Compound, Space group, System, Method, Result
rock-salt TiN, Fm-3m, -3% biaxial strain in the (001) plane, DFT (PBE), lowest zone-centre optic mode frequency (negative when imaginary) 465.7 1/cm
Zr2Nb4C3N3, "P3m1, #156", biaxially strained by -1.2% in the (10-10) plane, DFT (PBE), calculated electronic band gap 0.0 eV
antiperovskite Co3GaN, -, -, DFT (PBE), net spin moment 0.5 μB per atom
HfTi3O8, Cm, -1.5% biaxial strain in the (001) plane, DFT (PBE), directionally averaged hole effective mass (harmonic mean) 1.498 m0; energy relative to the unstrained structure 4.670 meV per atom; mean in-plane stress σ_∥ (positive = tensile) -3.884 GPa